Simulation summary

RbAmS4 in P4/nbm, #125 | r2SCAN+rVV10 | average net Bader charge per Rb atom 0.82 e | average net Bader charge per Am atom 1.70 e | average net Bader charge per S atom -0.63 e
Sc3TiTa3N8 in R-3m, #166 | DFT (r2SCAN) | average net Bader charge per Sc atom 1.82 e | average net Bader charge per Ti atom 1.98 e | average net Bader charge per Ta atom 2.28 e | average net Bader charge per N atom -1.79 e
Nd2Mo4O15 in P-1, #2 | DFT (r2SCAN) | average net Bader charge per Nd atom 2.36 e | average net Bader charge per Mo atom 2.78 e | average net Bader charge per O atom -1.06 e
Mn22NiC6 in Fm-3m, #225 | DFT (r2SCAN) | average net Bader charge per Mn atom 0.44 e | average net Bader charge per Ni atom -0.51 e | average net Bader charge per C atom -1.51 e